Computed values

formula, symmetry, case, functional, remark, result, experimental value
Ge7Si, "P3m1, trigonal", "-2.25% uniaxial strain along [11-20], other dimensions held", PBE, doubtful: so small a gap may close between the k-points, calculated band gap 0.06 eV, -
Ga4As3Sb, "R3m, rhombohedral", -2.4% biaxial strain in the (0001) plane, r2SCAN, -, volume 23.3 Å³/atom, -
HfN, P63/mmc, -, PBE, -, density 13.06 g/cm³; mean distance to the nearest neighbour 2.310 Å; lattice constant a 3.152 Å; mean distance from the Hf site to its 6 nearest neighbours 2.310 Å, HfN (Fm-3m): density 14 g/cm³ (theoretical density)
y-Y2Si2O7, -, +1% uniaxial strain along [100], revPBE, -, mean electron effective mass 0.49 m_e, -